compound & symmetry & system & theory & remark & result \\
\hline
Ge(001)-(2×1):H & - & neutral Se atom on Ge's site, 1.28 nm² simulation cell & HSE06-D3(BJ)//r2SCAN+rVV10 & r2SCAN+rVV10 missed its lab check; includes a rearrangement of the surface & segregation energy from the ninth atomic layer to the top atomic layer (negative if favourable) -1.12 eV; segregation energy from the ninth atomic layer to the third atomic layer (under a dimer row) (negative if favourable) -0.81 eV \\
(2×1) reconstruction of clean Si(001) & - & band of the wag of AsH2 bonded to Si (mixed with the antisymmetric Si-C stretch of CH bonded to three Si; skeletal bend at CH bonded to three Si; one mode per cell) at the reacting site after the step AsH3(g) → AsH2* + H* (at the two atoms of one dimer (bare Si and bare C)), slab model with a cell area of 2.4 nm² & rev-vdW-DF2 & the product may have lower forms; less sure, as it couples to atoms that were held & harmonic wavenumber 568 cm-1 \\
bare Rh(111) & - & ordered monolayer of the phosphonic acid C10H6F17O3P (R-PO(OH)2 → RPO3H* + ½ H2, R = 1H,1H,2H,2H-perfluorodecyl), 2.3 molecules per nm², 1 per cell & optB88-vdW on rev-vdW-DF2 geometries & not checked against measurements; noisy by about 0.05 eV & work function of the uncoated surface 5.47 eV \\
amorphous multicomponent oxide with In, Ga and Zn cations in a mole ratio of 5:1:6 & - & O atom (bonded to 2 In and 1 Zn; 3.09 Å from the defect) at an O vacancy (charge 0; the missing O was bonded to 2 In and 1 Ga; nearest metals In at 1.6 Å, Ga at 1.7 Å, In at 2.4 Å, Zn at 3.3 Å and In at 3.6 Å) & DFT-r2SCAN & not checked against measurements; a learned potential made the glass; it may ionize in a larger cell; with the core hole its sign may differ & initial-state O 1s binding-energy shift (relative to its element's mean in the defect-free film) 0.09 eV; initial-state O 1s binding-energy shift (relative to the same atom without the defect) -0.30 eV \\
amorphous indium zinc oxide with an atomic In:Zn ratio of 1:5 & - & O atom (bonded to 1 In and 2 Zn; to 1 In and 3 Zn without the defect; 3.32 Å from the defect) at interstitial H (charge -1; as a hydroxyl; nearest metals Zn at 2.0 Å, Zn at 2.3 Å, Zn at 2.5 Å, Zn at 2.5 Å and Zn at 2.8 Å) & DFT-r2SCAN & not checked against measurements; a learned potential made the glass; it may ionize in a larger cell; metals trap two of the electrons, and in HSE06 such forms are almost never as stable as charge +1; without the cell's charged background, about 0.2 eV higher per unit of positive charge; with the core hole its sign may differ & initial-state O 1s binding-energy shift (relative to its element's mean in the defect-free film) -0.29 eV; initial-state O 1s binding-energy shift (relative to the same atom without the defect) -0.42 eV \\
zinc-blende InP & F-43m & N on P's site next to O on P's site, charge 0, spin 1/2, about Cs symmetry, nucleus: N with 4 In at 2.23 to 2.25 Å, part of the defect, 2.25 Å from the atom with the most spin & r2SCAN on HSE06 geometries & - & quadrupole coupling eQVzz/h of ¹⁴N -0.28 MHz; net spin on the atom (in its Voronoi cell) 0.094 electrons \\
amorphous HfO2 on amorphous In3GaZn2O8 & - & O atom (bonded to 1 H at 0.96 Å, 1 Zn at 2.04 Å, 1 Hf at 2.16 Å and 1 In at 2.28 Å; bonded to the added H; 1.2 Å into the amorphous In3GaZn2O8 from the interface) at an O vacancy with added NH (charge +2; 0.4 Å into the amorphous In3GaZn2O8 from the interface) in a stack & HSE06 ΔSCF & atoms' shifts narrowly missed their lab check; one small model of the interface; includes a wider rearrangement of the stack; the passivant doesn't stay bonded at the defect; a lower structure may be missing & core-level O 1s binding-energy shift (relative to the mean line inside the amorphous In3GaZn2O8 without the defect) 1.89 eV \\
Pca2₁ ZrO$_{2}$ with Sr on 6.25% and W on 6.25% of the cation sites & - & stress-free, single Zr$_{28}$Sr$_{2}$W$_{2}$O$_{64}$ special quasirandom structure, collective polarization reversal through the nonpolar tetragonal intermediate & DFT-PBEsol & the same calculation in r2SCAN+rVV10 missed its lab check; probably an upper bound; real films switch at far lower fields & intrinsic coercive field from the path's steepest slope (forward) 5.0 MV/cm; intrinsic coercive field from the path's steepest slope (backward) 5.9 MV/cm \\
titanium disilicide & Fddd, no. 70 & C54 structure with b < a < c, compressed along [100] under uniaxial stress & DFT-r2SCAN & - & transverse strain (perpendicular to the load and to [010], at 0.8% compressive strain) 0.0 %; transverse strain (perpendicular to the load and to [010], at 2% compressive strain) 0.1 %; transverse strain (perpendicular to the load and to [010], at 4% compressive strain) 0.2 %; transverse strain (perpendicular to the load and to [010], at 6% compressive strain) 0.4 %; transverse strain (perpendicular to the load and to [010], at 8% compressive strain) 0.5 %; transverse strain (perpendicular to the load and to [010], at 10% compressive strain) 0.9 % \\
bare Mo(110) surface & - & C atom (bonded to H, 2 C and Co, and to Mo of the surface; one of 2 alike) of intact adsorbed CoCp2, adsorbed at a surface density of 0.89 × 10¹⁴ per cm² & r2SCAN on r2SCAN+rVV10 geometries & partly dissociated, with a bond stretched by over 18% & Bader charge of C (ground state) -0.17 e; Bader charge of C (with the core hole, counting its charge) -1.18 e; adsorbate's gain of Bader electrons with the core hole (which overstates the charge transfer) 0.87; range of the initial-state C 1s shifts over the like atoms (highest less lowest) 0.13 eV \\
reaction Mo(N(CH3)2)2* → Mo(CH3NCH2)(N(CH3)2)* + H* on Mo/Si-terminated tetragonal MoSi2(110) & - & - & harmonic transition-state theory on RPBE//rev-vdW-DF2 & the barrier may be too low, as DFT didn't follow the whole path & log10 of the forward rate constant in s⁻¹ (200 °C) 5.9; log10 of the forward rate constant in s⁻¹ (300 °C) 7.1; log10 of the forward rate constant in s⁻¹ (400 °C) 7.9; log10 of the backward rate constant in s⁻¹ (300 °C, per site at unit coverages) 7.2 \\
hexagonal lanthanum sesquioxide & - & vacancy on the O sublattice adjacent to a Hf atom occupying a La lattice site (VO–HfLa), charge -2, spin 3/2, on the O site with 4 La at a mean 2.39 Å, about C3v symmetry, nucleus: O with 1 Hf at 2.02 Å and 3 La at 2.43 to 2.67 Å, 2.67 Å from the atom with the most spin, mean of 3 alike & r2SCAN on HSE06 geometries & the ground state is unsure & quadrupole coupling eQVzz/h of ¹⁷O -1.39 MHz; net spin on the atom (in its Voronoi cell) 0.105 electrons \\
nickel monosilicide & Pnma, no. 62 & free-standing (100) slab, 1.28 nm thick,, 20 atomic planes, both surfaces ending in Si 0.87 Å above the adjacent Ni plane as cut, ordered H overlayer adsorbed on the upper surface at a coverage of 5.4 atoms nm⁻² & DFT-r2SCAN & - & height of H above the film's highest atom -0.26 Å; shortest distance from adsorbed H to Ni 1.66 Å \\
solution-phase Si-Si bond oxidation of SiH(SiH$_{3}$)(OH)-SiH$_{3}$ (Si cluster model, oxidizer: H$_{2}$SO$_{5}$, solvent: water) & - & 3 more explicit waters, c(etchant) = 1 mol/L, etchant preassembled, oxidation in multiple steps & LC-ωPBE-D3(BJ)/SMD//B3LYP-D4 & this method missed its lab check; the change with temperature is unreliable & log10 of the Eyring rate per bond in s⁻¹ (80 °C, 1 mol/L of preassociated etchant) -4.8; log10 of the Eyring rate per bond in s⁻¹ (130 °C, 1 mol/L of preassociated etchant) -3.7 \\
tetragonal strontium titanium trioxide & I4/mcm, no. 140 & Re atom occupying a Ti lattice site (ReTi), charge +2, spin 1/2, about C1 symmetry, nucleus: Sr with 12 O at 2.64 to 2.94 Å, 3.43 Å from the atom with the most spin & DD-PBE0 on HSE06 geometries & some of the distortion may be the host's own & quadrupole coupling eQVzz/h of ⁸⁷Sr 9.12 MHz; net spin on the atom (in its Voronoi cell) 0.001 electrons \\
amorphous multicomponent oxide with In, Ga and Zn cations in a mole ratio of 1:1:4 & - & O atom (bonded to 1 In, 1 Ga and 1 Zn; 2.75 Å from the defect) at interstitial H (charge -1; as H on metal; nearest metals Zn at 1.6 Å, Zn at 1.8 Å, Zn at 2.7 Å, Zn at 3.0 Å and Ga at 3.1 Å) & LAK on r2SCAN geometries & such values missed their lab check; a learned potential made the glass; usually not the lowest form at this charge & quadrupole coupling C_Q of ¹⁷O 3.88 MHz \\
reaction Cu(P(CH3)3)(Cp)* → Cu(P(CH3)3)* + (Cp)* on Al/Cu-terminated θ-CuAl2(101) & - & - & optB88-vdW//rev-vdW-DF2 & the same calculation in rev-vdW-DF2 missed its lab check; the saddle has no imaginary mode on a rigid slab & energy of the transition state relative to the gas-phase reactant -1.81 eV \\
amorphous In-Ga oxide (In:Ga = 2:1) & - & O atom (bonded to 3 In and 1 Ga; 2.77 Å from the defect) at interstitial H (charge -1; as H on metal; nearest metals In at 1.7 Å, In at 2.7 Å, In at 2.9 Å, In at 3.3 Å and In at 3.4 Å) & HSE06 on r2SCAN geometries & such values missed their lab check; a learned potential made the glass; usually not the lowest form at this charge; includes a lasting rearrangement of the glass & quadrupole coupling C_Q of ¹⁷O 2.56 MHz \\
bixbyite diindium trioxide & - & vacancy on the In sublattice adjacent to a Mg atom occupying an In lattice site (VIn–MgIn), minimum-energy configuration at every charge state & DFT-r2SCAN & the supercell may bias an open shell's anisotropy; not checked against measurements & slope of the formation energy with tensile biaxial strain in the (001) plane (charge -1, Fermi level at the valence band top, minimum over orientations) -13 meV/%; slope of the formation energy with tensile biaxial strain in the (001) plane (charge -1, Fermi level at the valence band top, maximum over orientations) 70 meV/%; slope of the formation energy with tensile strain under uniaxial stress along [110] (charge -1, Fermi level at the valence band top, minimum over orientations) -39 meV/%; slope of the formation energy with tensile strain under uniaxial stress along [110] (charge -1, Fermi level at the valence band top, maximum over orientations) 86 meV/% \\
adjacent substitutional niobium (on the tungsten site) and fluorine (on the sulfur site) in free-standing monolayer 2H-WS$_{2}$ & - & - & DFT-HSE06 & such sites, shapes and spins missed their lab check & net spin moment (charge +1) 1 μB; distance from the Nb atom to its nearest neighbour, F (charge +1) 2.21 Å; Bader charge of the Nb atom (charge +1) 1.74 e; distance from the F atom to its nearest neighbour, W (charge +1) 2.19 Å; Bader charge of the F atom (charge +1) -0.74 e; net spin moment (charge 0) 0.0 μB \\
BCl$_{3}$ on α-cristobalite SiO$_{2}$(101) with 4.9 NH$_{2}$/nm² & - & undissociated, 0.61 molecules/nm² & RPBE-D3//r2SCAN+rVV10 & not checked against measurements; the surface is metastable, as it has a lower form & adsorption energy (negative if bound) -1.48 eV \\
amorphous multicomponent oxide with In, Ga and Zn cations in a mole ratio of 1:2:1 & - & O atom (bonded to 2 Ga and 1 Zn; to 3 Ga and 1 Zn without the defect; 2.79 Å from the defect) at an O vacancy with one H 3.9 Å away (charge -1; as H on metal; the missing O was bonded to 1 In and 2 Ga; the metals nearest to the vacant site are In at 1.4 Å, Ga at 1.7 Å, Zn at 2.2 Å, Ga at 2.8 Å and Zn at 3.6 Å) & LAK on r2SCAN geometries & such values missed their lab check; a learned potential made the glass; metals trap two of the electrons, and in HSE06 such forms are almost never as stable as charge +1 & quadrupole coupling C_Q of ¹⁷O 4.49 MHz \\
H-containing amorphous SiOCN (11 at.% H, simulated as Si$_{40}$O$_{40}$N$_{18}$C$_{10}$H$_{14}$) & - & reaction Si-C + HCl → Si-Cl + H-C of one molecule with one Si-C bond, transition state for one representative 1.88 Å Si–C bond, attacked Si coordinated by 2 O and 2 C, leaving C by 2 H and 2 Si at 106°, 107° and 120° to that bond & r2SCAN+rVV10 & the glass is a bond-switching model & Bader charge of the attacked Si 2.95 e; Bader charge of the leaving C -1.23 e; Bader charge of the molecule's Cl -0.62 e; Bader charge of the transferred H 0.23 e \\
beta-gallium sesquioxide & C2/m, no. 12 & N atom occupying an O lattice site adjacent to a Li atom occupying a Ga lattice site (NO–LiGa), charge +1, spin 1, on the Ga site with 4 O at a mean 1.84 Å and the O site with 3 Ga at a mean 1.91 Å, about C1 symmetry, nucleus: N with 1 O at 1.27 Å, 1 Ga at 2.20 Å and 1 Li at 2.36 Å, part of the defect and with the most spin & DD-PBE0 on HSE06 geometries & - & isotropic ¹⁴N hyperfine coupling a 30.5 MHz; axial ¹⁴N hyperfine coupling b (A∥ = a + 2b) -20.1 MHz; quadrupole coupling eQVzz/h of ¹⁴N 2.02 MHz; net spin on the atom (in its Voronoi cell) 1.402 electrons \\